fluorinated α-Al2O3(1-102), with 8.2 terminal F and 8.2 bridging F per nm², recoil ejection of AlF from the surface, kick along the outward normal to the group AlF as a whole with ligands that it shared with its neighbours, which has 5 Al-O and 2 F-Al bonds to the surface and whose Al lies 3.19 Å below the highest atom, 1.22 nm² cell at 0 K, one trajectory after a recoil of 21.16 eV by r²SCAN molecular dynamics => kinetic energy of the AlF along the normal (at 5.82 fs) 18.25 eV, kinetic energy of the AlF along the normal (at 12.35 fs) 12.91 eV, kinetic energy of the AlF along the normal (at 20 fs) 8.79 eV, kinetic energy of the AlF along the normal (at 28.07 fs) 6.96 eV, kinetic energy of the AlF along the normal (at 37.5 fs) 6.11 eV, kinetic energy of the AlF along the normal (at 47.71 fs) 5.14 eV